DFT results

## Ta₄RhFe₃ (P4/mmm), +2.25% [100]/[001] shear strain
HSE06 results
remark: doubtful
energy relative to the unstrained cell: -3.897 meV/atom
shear stress: -0.553 GPa

## rock-salt gallium nitride, ε_biax = -1.5% in the (110) plane
r2SCAN+rVV10 results
energy relative to the unstrained cell: 7.838 meV/atom
mean in-plane stress, positive in tension: -9.189 GPa

## AgCd₂GaSe₄ (Cm), ε_biax = -1% in the (010) plane
r²SCAN results
energy relative to the unstrained cell: 1.317 meV/atom
mean in-plane stress, positive in tension: -0.699 GPa

## Si3Ge7 (I-4m2), +2.4% uniaxial strain along [100]
r²SCAN results
energy relative to the unstrained cell: 5.455 meV/atom
uniaxial stress, positive in tension: 3.409 GPa

## Zr₃InN (Pm-3m), under uniaxial strain of -3% in the [001] direction
PBEsol results
remark: doubtful
energy relative to the unstrained cell: 2.481 meV/atom

## MoPd₄Ag (Pmmm), ε_biax = -1.2% in the (010) plane
EAM (force field) results
energy relative to the unstrained cell: 1.682 meV/atom
mean in-plane stress, positive in tension: -1.458 GPa

## In₄GaSb₂As₃ (Cm), ε_biax = +0.5% in the (100) plane
r²SCAN results
energy relative to the unstrained cell: 0.472 meV/atom
mean in-plane stress, positive in tension: 0.529 GPa

## C₂₈H₁₄Cl₂N₄ (P-1), +2.25% biaxial (001) strain at constant perpendicular cell length
rev-vdW-DF2 results
energy relative to the unstrained cell: 0.801 meV/atom
mean in-plane stress, positive in tension: 0.497 GPa

## antiperovskite Ba3SnO (Pm-3m), -1.5% biaxial strain in the (001) plane
WC results
energy relative to the unstrained cell: 4.317 meV/atom
mean in-plane stress, positive in tension: -1.516 GPa

## In6GaN7 (R3), +2.4% uniaxial strain along [1-100]
r²SCAN results
energy relative to the unstrained cell: 4.217 meV/atom
uniaxial stress, positive in tension: 3.828 GPa

## CaV₂O₆ (calcium metavanadate) (C2/m), uniaxial [010] strain of -1.5%, laterally clamped
r²SCAN results
energy relative to the unstrained cell: 2.182 meV/atom
uniaxial stress, positive in tension: -2.813 GPa

## DyTi₂InGa₃ (Fmm2), +1.8% [001]/[010] shear strain
PBEsol results
remark: doubtful: the cells may be in different spin or electronic states, so their differences needn't come from the stated change
energy relative to the unstrained cell: -0.968 meV/atom

## Mg3Hg2STe4 (R3m), +3% uniaxial strain along [1-100], other dimensions held
PET-OMat-S (machine-learned potential) results
energy relative to the unstrained cell: 5.268 meV/atom
uniaxial stress, positive in tension: 1.643 GPa

## SnInO₄ (I-4m2), ε_biax = -1.2% in the (110) plane
PET-OMat-S (machine-learned potential) results
energy relative to the unstrained cell: 1.353 meV/atom
mean in-plane stress, positive in tension: -1.138 GPa

## Hg2Zn2S3Te (R3m), +1% biaxial strain in the (11-20) plane
SOGGA results
energy relative to the unstrained cell: 1.150 meV/atom
mean in-plane stress, positive in tension: 0.909 GPa

## alpha-cristobalite silica (P4₁2₁2), +4.5% [001]/[110] shear strain
CHGNet 0.3.0 (machine-learned potential) results
energy relative to the unstrained cell: 5.838 meV/atom
shear stress: 2.687 GPa